First-principles data

DFT-PBEsol gives monoclinic SrCaVO₃ (strontium calcium vanadium oxide) [#13] (2/2 superlattice) (remark: not the ground state) an energy of formation of -2.42 eV/atom.

SCAN+rVV10 predicts that rhombohedral HNbSe₂ [#160] has an energy of formation of -0.84 eV/atom.

DFT-r2SCAN predicts that Mg4Ru2CuAg [P4/mmm] (1 + 1 superlattice) has an energy of formation of -0.02 eV/atom.

DFT-r2SCAN gives rhombohedral Mg₂ZrTiO₆ (magnesium zirconium titanium oxide) [#146] (2/2 superlattice) an energy of formation of -3.35 eV/atom.

DFT-PBEsol gives hexagonal LaAuO₂ (lanthanum gold oxide) [#194] an energy of formation of -2.23 eV/atom.

DFT-HSE06 gives monoclinic Hg₂MgSSe₄TeZn₃ [#8] (1/1 superlattice) an energy of formation of -0.70 eV/atom.

rSCAN gives BaSrO4 [C2/m] (1 + 1 superlattice) (remark: doubtful: it includes the strain energy of another functional's geometry) an energy of formation of -2.05 eV/atom.

Experimentally, CMo (phase not stated) has a formation enthalpy of -28.5 kJ/mol, or -0.148 eV/atom (298.15 K). DFT-PBEsol predicts that TiP-type CMo has an energy of formation of -0.12 eV/atom.

DFT-PBEsol predicts that tetragonal MgCo₂In intermetallic [#123] has an energy of formation of 0.10 eV/atom.

DFT-HSE06 gives WC-type BRu (remark: doubtful: it includes the strain energy of another functional's geometry) an energy of formation of -0.46 eV/atom.

DFT-HSE06 gives tetragonal Gd₂O₂Sb [#139] an energy of formation of -2.76 eV/atom.

revTPSS gives Cr3Si-type PtV₃ (remark: doubtful: it includes the strain energy of another functional's geometry) an energy of formation of -0.43 eV/atom.

DFT-PBEsol predicts that cubic Sc₂RuLi intermetallic [#225] has an energy of formation of -0.33 eV/atom.

RPA@r2SCAN gives trigonal VCrN (vanadium chromium nitride) [#157] (1/1 superlattice) an energy of formation of -0.67 eV/atom.

PET-OMat-S (machine-learned potential) predicts that rhombohedral Mo₃W₃Si₂ (molybdenum tungsten silicide) [#155] (1/1 superlattice) has an energy of formation of -0.19 eV/atom.

DFT (LDA) gives TiNbIr2SiGe [P3m1] (1 + 1 superlattice) (remark: doubtful: the cells may differ in a second way, such as a distortion that only some of them made, so their differences needn't come from the stated change) an energy of formation of -0.76 eV/atom.

PET-MAD-S 1.6 (machine-learned potential) predicts that Ba2HFI2 [P21/m] (2 + 2 superlattice) has an energy of formation of -2.42 eV/atom.

DFT-PBEsol predicts that trigonal CsPRbSbZn₂ [#164] (2/2 superlattice) has an energy of formation of -0.33 eV/atom.

optB88-vdW gives tetragonal Rh₆SbTa [#123] (1/1 superlattice) (remark: doubtful: it includes the strain energy of another functional's geometry) an energy of formation of -0.37 eV/atom.

DFT-PBEsol gives tetragonal In₂SSe [#123] (1/1 superlattice) an energy of formation of -0.44 eV/atom.

rSCAN gives TaMnNi2 [I4/mmm] an energy of formation of -0.20 eV/atom.

vdW-DF-C09 predicts that monoclinic LaAlTe₂ (lanthanum aluminum telluride) [#6] has an energy of formation of -1.11 eV/atom.

DFT-HSE06 gives monoclinic CdHgMg₄S₂SeTe₃ [#8] (1/1 superlattice) an energy of formation of -0.97 eV/atom.

MACE-MPA-0+D3(BJ) (machine-learned potential) predicts that rhombohedral Cu₂ScAlO₄ (copper scandium aluminum oxide) [#166] (1/1 superlattice) has an energy of formation of -2.30 eV/atom.

vdW-DF predicts that VZnAlGa [I-4m2] (1 + 1 superlattice) (remark: doubtful: it includes the strain energy of another functional's geometry) has an energy of formation of -0.05 eV/atom.

DFT (LDA) predicts that TaNbMo6 [P4/mmm] (2 + 2 superlattice) (remark: doubtful: it includes the strain energy of another functional's geometry) has an energy of formation of -0.09 eV/atom.

DFT-r2SCAN gives orthorhombic N₂TaTiVZr [#28] (2/2 superlattice) an energy of formation of -1.30 eV/atom.

DFT-r2SCAN gives monoclinic GaIn₃S₂SeTe [#6] (2/2 superlattice) (remark: doubtful: it includes the strain energy of another functional's geometry) an energy of formation of -0.57 eV/atom.

DFT-r2SCAN predicts that orthorhombic GeHgSe [#59] (remark: doubtful: it relaxed to a cell whose proportions differ from the given one's by over 8%) has an energy of formation of -0.09 eV/atom.

DFT-HSE06 gives trigonal ScAlTe₂ (scandium aluminum telluride) [#164] (4/4 superlattice) an energy of formation of -0.78 eV/atom.

DFT-PBEsol predicts that In3Ga3As2Sb4 [C222] (1 + 1 superlattice) has an energy of formation of 0.01 eV/atom.

DFT-PBEsol predicts that tetragonal Zr₄Mn₃Rh intermetallic [#123] has an energy of formation of -0.27 eV/atom.